Calculations on one N2 molecule in InGaZnO<sub>4</sub> (amorphous) (at the minimum-energy site of one simulation cell, centre 2.47 Å from the closest atom of the guest-free glass, closest contact N···Zn = 2.47 Å) with r2SCAN on r2SCAN+rVV10 geometries (remark: not checked against measurements; a learned potential made the glass) yield a gas insertion energy E<sub>ins</sub> (w.r.t. the free gas, negative for binding) of 0.77 eV.
Calculations on I trapped at a vacancy of Hf in HfN (hafnium nitride) (Fm-3m) (I coordinated by 6 N and 12 Hf, vacancy formation energy included, I referenced to I2 gas and removed Hf to elemental Hf) with RPBE on rescaled r2SCAN geometries (remark: not checked against measurements) yield a solution energy without ZPE correction of 8.38 eV and a solution energy E<sub>sol</sub> with r²SCAN ZPE of 8.40 eV.
With PBE0-D3(BJ) on r2SCAN+rVV10 geometries, we obtain for one Ar atom in HfAl<sub>2</sub>O<sub>5</sub> (amorphous) (at the minimum-energy site of one simulation cell, centre 2.03 Å from the closest atom of the guest-free glass, closest contact Ar···O = 2.67 Å) (remark: not checked against measurements; a learned potential made the glass; bonds of the glass change) a gas insertion energy E<sub>ins</sub> (w.r.t. the free gas, negative for binding) of 1.51 eV.
With PBEsol on r2SCAN geometries, we obtain for a Sb substitutional on Si in TiSi<sub>2</sub> (titanium disilicide) (Cmcm) (lowest-energy inequivalent site, rich limits bounded by the elemental phases or spontaneous vacancy formation, competing compounds not considered) (remark: not checked against measurements) a dissolution energy of Sb from bulk Sb (Ti-rich) of 0.69 eV and a dissolution energy of Sb from bulk Sb (Si-rich) of 1.70 eV.
Calculations on a Nb substitutional on Ru in RuTi (Pm-3m) (chemical potentials bounded by the elemental phases or spontaneous vacancy formation, competing compounds not considered) with PBEsol on r2SCAN geometries (remark: not checked against measurements) yield a dissolution energy of Nb from bulk Nb (Ru-rich) of 1.52 eV and a dissolution energy of Nb from bulk Nb (Ti-rich) of 0.01 eV.
With PBEsol on r2SCAN geometries, we obtain for an Mg atom dissolved interstitially in amorphous W<sub>39</sub>Si<sub>23</sub>N<sub>38</sub> (relaxation started from the biggest holes in the network, averaged over sites) (remark: not checked against measurements; a learned potential made the glass; the glass settled further at some sites) a solution energy relative to bulk Mg of -1.22 eV.
Calculations on an Ir atom dissolved interstitially in amorphous Nb<sub>2</sub>O<sub>5</sub> (q = +2, midgap Fermi level, mean over the most stable site in each supercell) with PBEsol on r2SCAN geometries (remark: not checked against measurements; a learned potential made the glass; charge or spin leaves the guest in some cells; the glass settled further in some cells) yield a solution energy relative to bulk Ir of 2.29 eV and a solution energy relative to an isolated Ir atom of -6.08 eV.
Calculations on a Li substitutional on Ti in TiC (titanium carbide) (Fm-3m) (chemical potentials bounded by the elemental phases or spontaneous vacancy formation, competing compounds not considered) with PBEsol on r2SCAN geometries (remark: not checked against measurements) yield a dissolution energy of Li from bulk Li (Ti-rich) of 4.71 eV and a dissolution energy of Li from bulk Li (C-rich) of 4.04 eV.
With r2SCAN+rVV10, we obtain for one Ne atom in LaAlO<sub>3</sub> (amorphous) (at the minimum-energy site of one simulation cell, centre 2.4 Å from the closest atom of the guest-free glass, closest contact Ne···O = 2.60 Å) (remark: not checked against measurements; a learned potential made the glass) a gas insertion energy E<sub>ins</sub> (w.r.t. the free gas, negative for binding) of 0.16 eV and a ZPE correction to the solution energy of 0.03 eV.
With r²SCAN, we obtain for a Hf substitutional on Al in ScAl (Pm-3m) (chemical potentials bounded by the elemental phases or spontaneous vacancy formation, competing compounds not considered) (remark: not checked against measurements) a dissolution energy of Hf from bulk Hf (Sc-rich) of -0.13 eV and a dissolution energy of Hf from bulk Hf (Al-rich) of 0.85 eV.
Calculations on substitutional Ge in Hf (hafnium) (P6<sub>3</sub>/mmc) with PBEsol on r2SCAN geometries (remark: not checked against measurements) yield a solution energy of Ge relative to bulk Ge of -0.83 eV.
With r²SCAN, we obtain for a Rh substitutional on Si in ZrSi<sub>2</sub> (zirconium disilicide) (Cmcm) (lowest-energy inequivalent site, rich limits bounded by the elemental phases or spontaneous vacancy formation, competing compounds not considered) (remark: not checked against measurements) a dissolution energy of Rh from bulk Rh (Zr-rich) of -1.27 eV and a dissolution energy of Rh from bulk Rh (Si-rich) of -0.48 eV.